Calculations on a Si dangling bond (backed by three Si, a centre of the Pb family) with added SH near the interface of Si4O5N2 on Si(001) (0.9 Å into the Si from interface 1) with r2SCAN meta-GGA (remark: one site in one model; this method missed its lab check) yield a S-H bond length (charge state 0) of 1.344 Å, a harmonic S-H stretch wavenumber (charge state 0) of 2616 cm-1, an anharmonic S-H stretch wavenumber (charge state 0) of 2507 cm-1, a harmonic S-D stretch wavenumber (charge state 0) of 1878 cm-1 and an anharmonic S-D stretch wavenumber (charge state 0) of 1822 cm-1.